We ran PBEsol+DMFT on Mn5CoNi (R3m) and found that its long-time d-shell moment in the paramagnet (maximum over sites) is 0.685 μB, its highest instantaneous on-site magnetic moment of the d electrons is 2.160 μB and its quasi-particle mass in units of the bare band mass is 1.716.
When SrPtNi$_{4}$ (P$\bar{6}$m2) is calculated with PBEsol+DMFT, the long-time d-shell moment in the paramagnet (maximum over sites) is 0.575 μB, the highest instantaneous on-site magnetic moment of the d electrons is 1.028 μB and the quasi-particle mass in units of the bare band mass is 2.651.
We ran PBEsol+DMFT on MoCo$_{2}$Pt (P4/mmm) and found that its long-time d-shell moment in the paramagnet (maximum over sites) is 0.333 μB, its highest instantaneous on-site magnetic moment of the d electrons is 1.797 μB and its quasi-particle mass in units of the bare band mass is 1.458.
We ran PBEsol+DMFT on CuO (P4$_{2}$/mmc) (+0.75% (110) biaxial strain) and found that its long-time d-shell moment in the paramagnet (maximum over sites) is 0.833 μB and its highest instantaneous on-site magnetic moment of the d electrons is 0.937 μB.
We ran PBEsol+DMFT on TiNb$_{3}$S$_{4}$Se$_{4}$ (P3m1) (at 4.5 GPa) and found that its long-time d-shell moment in the paramagnet (maximum over sites) is 0.264 μB, its highest instantaneous on-site magnetic moment of the d electrons is 1.701 μB and its quasi-particle mass in units of the bare band mass is 1.164.
We ran PBEsol+DMFT on Ta$_{2}$Cr$_{3}$C$_{2}$N$_{3}$ (P3m1) and found that its long-time d-shell moment in the paramagnet (maximum over sites) is 0.333 μB, its highest instantaneous on-site magnetic moment of the d electrons is 1.929 μB and its quasi-particle mass in units of the bare band mass is 1.283.
When MgLa$_{3}$Ru (Pm$\bar{3}$m) is calculated with PBEsol+DMFT, the long-time d-shell moment in the paramagnet (maximum over sites) is 0.062 μB, the highest instantaneous on-site magnetic moment of the d electrons is 1.451 μB and the quasi-particle mass in units of the bare band mass is 1.011.
When TiAl2 (Cmmm) (+0.75% biaxial strain in the (100) plane) is calculated with PBEsol+DMFT, the long-time d-shell moment in the paramagnet (maximum over sites) is 0.121 μB, the highest instantaneous on-site magnetic moment of the d electrons is 1.650 μB and the quasi-particle mass in units of the bare band mass is 1.154.
When Co$_{3}$Pt (I4/mmm) (-3% strain applied along the [001] axis) is calculated with PBEsol+DMFT, the long-time d-shell moment in the paramagnet (maximum over sites) is 0.909 μB, the highest instantaneous on-site magnetic moment of the d electrons is 1.668 μB and the quasi-particle mass in units of the bare band mass is 2.338.
When Ni$_{2}$C (P4$_{2}$/mnm) is calculated with PBEsol+DMFT, the long-time d-shell moment in the paramagnet (maximum over sites) is 0.036 μB, the highest instantaneous on-site magnetic moment of the d electrons is 1.041 μB and the quasi-particle mass in units of the bare band mass is 1.199.
When PtNi$_{8}$ (I4/mmm) is calculated with PBEsol+DMFT, the long-time d-shell moment in the paramagnet (maximum over sites) is 0.347 μB, the highest instantaneous on-site magnetic moment of the d electrons is 1.049 μB and the quasi-particle mass in units of the bare band mass is 2.220.
We ran PBEsol+DMFT on CoSn (P21/c) (on the lattice of IrSn) and found that its long-time d-shell moment in the paramagnet (maximum over sites) is 0.235 μB, its highest instantaneous on-site magnetic moment of the d electrons is 1.430 μB and its quasi-particle mass in units of the bare band mass is 1.601.
We ran PBEsol+DMFT on YCr$_{2}$Ge$_{2}$ (I4/mmm) and found that its long-time d-shell moment in the paramagnet (maximum over sites) is 3.405 μB and its highest instantaneous on-site magnetic moment of the d electrons is 3.686 μB.
When FeCu12In3 (P4/mmm) is calculated with PBEsol+DMFT, the long-time d-shell moment in the paramagnet (maximum over sites) is 2.399 μB and the highest instantaneous on-site magnetic moment of the d electrons is 2.619 μB.
When TiMn$_{2}$S$_{6}$ (C2/m) (at 1 GPa) is calculated with PBEsol+DMFT, the long-time d-shell moment in the paramagnet (maximum over sites) is 2.743 μB and the highest instantaneous on-site magnetic moment of the d electrons is 3.048 μB.
We ran PBEsol+DMFT on Ru$_{6}$Al$_{2}$GaB$_{6}$ (C2/m) (in the Fe$_{6}$Al$_{2}$GaB$_{6}$ lattice) and found that its long-time d-shell moment in the paramagnet (maximum over sites) is 0.124 μB, its highest instantaneous on-site magnetic moment of the d electrons is 1.455 μB and its quasi-particle mass in units of the bare band mass is 1.140.
We ran PBEsol+DMFT on NiZnCl6 (R-3) and found that its long-time d-shell moment in the paramagnet (maximum over sites) is 0.000 μB and its highest instantaneous on-site magnetic moment of the d electrons is 1.182 μB.
We ran PBEsol+DMFT on VGe$_{2}$ (I4/mmm) and found that its long-time d-shell moment in the paramagnet (maximum over sites) is 0.207 μB, its highest instantaneous on-site magnetic moment of the d electrons is 1.903 μB and its quasi-particle mass in units of the bare band mass is 1.251.
We ran PBEsol+DMFT on Rb$_{2}$FeSe$_{2}$O$_{6}$ (R$\bar{3}$m) (in the K$_{2}$FeSe$_{2}$O$_{6}$ lattice) and found that its long-time d-shell moment in the paramagnet (maximum over sites) is 3.857 μB and its highest instantaneous on-site magnetic moment of the d electrons is 3.878 μB.
We ran PBEsol+DMFT on ZrMnIr (Imma) (+0.75% (001) biaxial strain) and found that its long-time d-shell moment in the paramagnet (maximum over sites) is 1.959 μB and its highest instantaneous on-site magnetic moment of the d electrons is 2.693 μB.
When TiTaCr$_{2}$C$_{4}$ (R$\bar{3}$m) is calculated with PBEsol+DMFT, the long-time d-shell moment in the paramagnet (maximum over sites) is 0.721 μB, the highest instantaneous on-site magnetic moment of the d electrons is 2.014 μB and the quasi-particle mass in units of the bare band mass is 1.668.
When V$_{2}$AlC MAX phase (P6$_{3}$/mmc) (+0.75% (10$\bar{1}$0) biaxial strain) is calculated with PBEsol+DMFT, the long-time d-shell moment in the paramagnet (maximum over sites) is 0.154 μB, the highest instantaneous on-site magnetic moment of the d electrons is 1.792 μB and the quasi-particle mass in units of the bare band mass is 1.222.
When Cu$_{3}$GaS$_{6}$ (Cmmm) is calculated with PBEsol+DMFT, the long-time d-shell moment in the paramagnet (maximum over sites) is 0.014 μB, the highest instantaneous on-site magnetic moment of the d electrons is 0.432 μB and the quasi-particle mass in units of the bare band mass is 1.004.
We ran PBEsol+DMFT on RbMnSb (P4/nmm) (on the lattice of RbMnBi) and found that its long-time d-shell moment in the paramagnet (maximum over sites) is 3.929 μB and its highest instantaneous on-site magnetic moment of the d electrons is 4.009 μB.